Crystal & Symmetry & Theory & Largest single-site spin moment (m$_{max}$) [μB] \\
\hline
CrAgSrF$_{7}$ & C2, no. 5 & PBE+U & 2.900 \\
lead nickel tungstate & Fm$\bar{3}$m, no. 225 & mBJ & 1.799 \\